Simulation summary

CoIr2 (space group P-3m1), +1% (0001) biaxial strain; DFT (PBEsol); unit-cell parameter a 2.689 Å; c-axis length 6.322 Å; theoretical density 18.59 g cm⁻³; average distance from each atom to its closest neighbor 2.563 Å; shortest center-to-vertex distance in the Co coordination polyhedron 2.563 Å; maximum first-shell bond length around cobalt 2.689 Å